| formula | symmetry | system | method | result |
|---|---|---|---|---|
| ScHf2TaO8(100) | Immm, orthorhombic | - | DFT (r2SCAN) | surface energy 1.06 J/m2 |
| Pb6ZrO8 | P21/c | - | DFT (r2SCAN) | bulk modulus 23 GPa |
| La3Al2O7(103) | I4/mmm, tetragonal | - | r2SCAN+rVV10 | surface energy 1.58 J/m2 |
| PaGe | Fm-3m, cubic | - | DFT (PBEsol) | formation energy -0.40 eV/atom |
| Cu2Se | P4_32_12, tetragonal | - | r2SCAN+rVV10 | bulk modulus 90 GPa |
| MoAs2Te2 | R-3m | (0001) surface | r2SCAN+rVV10 | ionization energy 5.11 eV |
| chalcopyrite ZnGeN2 | - | - | DFT (r2SCAN) | density 6.09 g/cm³; energy above competing phases 6 meV/atom; cohesive energy 4.06 eV/atom |
| galena (PbS) | Fm-3m | - | r2SCAN+rVV10 | net magnetic moment 0.00 μB/atom |
| Cs3NbTe4 | Pnma, orthorhombic | - | hybrid DFT (HSE06) | computed least direct gap 2.08 eV; computed band gap with spin-orbit coupling 2.00 eV |
| GaAlTeO6 | P4_2nm, tetragonal | temperature: 300 | Boltzmann equation in r2SCAN | mean lattice thermal conductivity in r2SCAN at 300 K 23.7 W/(m K); lattice thermal conductivity in its worst direction at 300 K by the Boltzmann equation in r2SCAN 22.81 W/(m K); ratio of the best direction's lattice thermal conductivity to the worst's at 300 K by the Boltzmann equation in r2SCAN 1.12; mean width of the phonons, as a share of their frequency, at 300 K by the Boltzmann equation in r2SCAN 0.85 %; share of the lattice thermal conductivity that is tunnelling between modes at 300 K by the Boltzmann equation in r2SCAN 1.36 % |
| CuAlGeSiAs4 | I-4, tetragonal | - | r2SCAN with the gap of HSE06, with independent particles | highest principal refractive index at 1550 nm 3.57 |
| Cs5CuNi2Al2O10 | P1, triclinic | - | r2SCAN+U | computed band gap 1.60 eV |
| BaThTe3 | Cmcm, orthorhombic | temperature: 300 | Boltzmann equation in PET-MAD, on a structure that the potential relaxed and DFT didn't | mean lattice thermal conductivity at 300 K by the Boltzmann equation in a learned potential 1.76 W/(m K); lattice thermal conductivity in its best direction at 300 K by the Boltzmann equation in a learned potential 2.39 W/(m K); lattice thermal conductivity in its worst direction at 300 K by the Boltzmann equation in a learned potential 0.92 W/(m K); ratio of the best direction's lattice thermal conductivity to the worst's at 300 K by the Boltzmann equation in a learned potential 2.61; mean lattice thermal conductivity with one isotope of each element at 300 K by the Boltzmann equation in a learned potential 1.78 W/(m K); mean width of the phonons, as a share of their frequency, at 300 K by the Boltzmann equation in a learned potential 1.60 % |
| LuZnAlC2 | P3m1, trigonal | - | hybrid DFT (HSE06) | volume 12.4 Å³/atom |
| Hg4ZnAs2Br4 | I-4 | - | r2SCAN+rVV10 | formation energy -0.46 eV/atom |
| Zn3Al | R-3m, rhombohedral | - | DFT (r2SCAN) | volume 14.8 Å³/atom |